Computed values

The (100) surface of Sr2IrO3 (space group Immm) (5.5 Å film) was studied in vdW-DF-cx, where its density of states within about 0.2 eV of the Fermi energy equals 0.599 states/eV per atom.

Within HSE06, Li$_{2}$BaCaBi$_{2}$ (space group C2/m, no. 12) is found to have an incompressibility of 32 GPa.

Sn2Ge5Si5 (space group P-4m2) was studied in SCAN0, where its calculated widest DOS gap near the Fermi level E$_{F}$ equals 1.557 eV and its calculated energy gap between occupied and unoccupied states equals 1.557 eV.

Within r²SCAN, the (110) surface of ScRuNiZn (space group F-43m) (8.6 Å film) is found to have a surface energy σ of 1.66 J/m2.

Pt$_{4}$Cu$_{5}$ (space group I4/mmm, no. 139) was studied in PBEsol (remark: without LO-TO splitting), where its highest-frequency Γ mode without LO–TO splitting equals 235 cm-1.

The (10$\bar{1}$0) surface of Sc$_{2}$C (space group P$\bar{3}$m1, no. 164) (thickness t = 8.5 Å) was studied in WC, where its density of states within about 0.2 eV of the Fermi energy equals 1.170 states/eV per atom.

Within HISS, the (100) surface of MgZr$_{3}$N$_{4}$ (space group I4/mmm, no. 139) (thickness t = 11.3 Å) is found to have a density of states within about 0.2 eV of the Fermi energy of 0.215 states/eV per atom.

Within r²SCAN, neutral v$_{Mo}$ (3-fold site) in TaMoC$_{2}$ (space group P$\bar{6}$, no. 174) (36 atoms per supercell) is found to have a density of states within about 0.4 eV of the Fermi energy of 0.302 states/eV per atom.

Within HSE06, the (11$\bar{2}$0) surface of BaPtAl$_{2}$ (space group R3m, no. 160) (thickness t = 6.5 Å) is found to have a work function of 3.02 eV.

Within HSE06, the (11$\bar{2}$0) surface of InAl$_{2}$PSb$_{2}$ (space group P3m1, no. 156) (thickness t = 6.4 Å) is found to have a calculated minimum vertical band gap of 0.826 eV.

The (010) surface of Cu$_{2}$GeSe$_{2}$Te (space group Imm2, no. 44) (thickness t = 11.9 Å) was studied in r²SCAN, where its IP equals 4.54 eV.

Within r²SCANh, CuSi$_{2}$P$_{3}$ (space group Cm, no. 8) is found to have an atomic volume of 17.8 Å³/atom.

Na2Li2ZrS2O2 (space group C2/m) was studied in PBEsol, where its electron effective mass m* equals 1.42 m_0.

A (001) surface slab of ordered Cd$_{0.5}$Hg$_{0.5}$Te (thickness: approx. 12 Å, indexing: ordered cell) was studied in TASK, where its IP equals 4.77 eV.

Neutral v$_{C}$ in Zr$_{2}$AuC (space group P2$_{1}$/m, no. 11) (32 atoms per supercell) was studied in r²SCAN, where its average nearest-neighbor outward relaxation at the defect site equals 0.080 Å and its largest host-atom relaxation distance equals 0.133 Å.

Neutral H$_{i}$ in Mg$_{2}$ScPd$_{3}$ (space group P4/mmm, no. 123) (supercell size: 24 atoms, reference: pure elements) was studied in LDA (remark: doubtful: it includes the strain energy of another functional's geometry), where its defect formation enthalpy ΔH$_{f}$ equals -0.51 eV.

Within OFR2, RuPdAs (space group F-43m) is found to have a density of states within about 0.4 eV of the Fermi energy of 0.506 states/eV per atom.

Within r²SCAN, the (10$\bar{1}$0) surface of Pd$_{6}$SnSb$_{2}$ (space group P$\bar{6}$2m, no. 189) (thickness t = 6.4 Å) is found to have a work function of 4.52 eV.

Ga$_{Si}$ in X1-Lu$_{2}$SiO$_{5}$ (1 of 4 replaced) was studied in r²SCAN+rVV10, where its substitution energy equals 5.65 eV.

Neutral v$_{S}$ in BeCdSSe (space group P3m1, no. 156) (36 atoms per supercell) was studied in r²SCAN, where its calculated widest DOS gap near the Fermi level E$_{F}$ equals 1.510 eV and its calculated energy gap between occupied and unoccupied states equals 1.510 eV.

Neutral v$_{Ge}$ (next to 2 Co and 2 Ru) in La$_{2}$Co$_{3}$RuGe$_{4}$ (space group P$\bar{4}$m2, no. 115) (30 atoms per supercell) was studied in PBEsol+DMFT, where its maximum long-time d-shell magnetic moment in the paramagnetic phase equals 0.416 μB and its max. instantaneous d moment equals 1.536 μB.

The (11$\bar{2}$0) surface of V$_{4}$N$_{2}$PAs (space group P$\bar{6}$m2, no. 187) (thickness t = 7.5 Å) was studied in HSE06 (remark: doubtful: it includes the strain energy of another functional's geometry), where its surface energy σ equals 1.55 J/m2.

Within PET-OMat-S (machine-learned potential), Mn$_{2}$Co$_{3}$Si (space group Cmmm, no. 65) is found to have an atomic volume of 11.4 Å³/atom.

Within r²SCAN+SOC, the (11-20) surface of Y3AsS2 (space group P-3m1) (3.9 Å film) (remark: doubtful: it includes the strain energy of another functional's geometry) is found to have a surface energy σ of 1.19 J/m2.